Computed values

We ran PET-MAD-S 1.6 (machine-learned potential) on Cd1 Hg1 S1 Se1 [R3m, #160] and found that its E_f is -0.5 eV per atom.
We ran optB88-vdW on hexagonal delafossite CuScO₂ (remark: doubtful: it includes the strain energy of another functional's geometry) and found that its E_f is -2.6 eV per atom.